First-principles data

- SiH2Cl2* scission to SiH2Cl* + Cl* on Si-terminated PtSi (011) (axis convention b < a < c) precovered by 15.8 Si nm⁻², 1.58 nm² cell: r2SCAN+rVV10//rev-vdW-DF2 (remark: the same calculation in rev-vdW-DF2 missed its lab check on clean surfaces' barriers; the surface itself rearranges; the layer rearranges into a lower form than its reference; the search may have missed a lower arrangement of the layer) E_a,rev (from separately adsorbed products) 1.72 eV
- SiH2I2* → SiHI2* + H* on Co/Si-terminated CoSi(100) with 3.2 Me-amd per nm², 1.56 nm² cell, Me-amd: N,N'-dimethylacetamidinate: rev-vdW-DF2 (remark: this method missed its lab check on clean surfaces' barriers; the layer rearranges into a lower form than its reference; the layer has a lower arrangement that the search missed; the barrier may be too low, as DFT didn't follow the whole path) E_a,rev (from separately adsorbed products) 1.41 eV
- the reaction SiH2Cl2* → SiH2Cl* + Cl* on Si-terminated CoSi2(111) precovered with 5.4 Co per nm², 1.12 nm² cell: optB88-vdW//rev-vdW-DF2 (remark: the same calculation in rev-vdW-DF2 missed its lab check on clean surfaces' barriers; the barrier may be far too high, as the path may not begin at the reactant's lowest pose; the program warned about an electronic state) E_a,rev (from separately adsorbed products) 1.96 eV, apparent activation energy relative to the gas-phase reactant -0.57 eV
- Si3H8* → SiH3SiHSiH3* + H* on TaSi2(10-12), Si-terminated, 3.9 N(CH3)2 nm⁻² precoverage, 1.53 nm² cell: RPBE//rev-vdW-DF2 (remark: the surface itself rearranges; the layer rearranges into a higher form than its reference, and a lower one may exist; an adsorbed state may be short-lived; the saddle has no imaginary mode on a rigid slab; the saddle is mainly another motion than the bond's breaking) E_a,rev (from separately adsorbed products) 1.44 eV